DFT results

## dried a-SiO₂ with strained, exposed Si atoms and 1.4 free OH groups per nm², F atom (bonded to Si of the surface) of reacted XeF2 (split into FXe (on O) and F (on Si)), adsorbed at an areal density of 0.69/nm²
PBEsol ΔSCF on r2SCAN+rVV10 geometries results
remark: its lab check passed, but had no case like this; one small patch, and a learned potential made the glass; the surface is metastable, as it has a lower form; other products may be lower
F 1s BE (vs. E_vac of the adsorbate-free surface, one-point calibration to experiment): 692.74 eV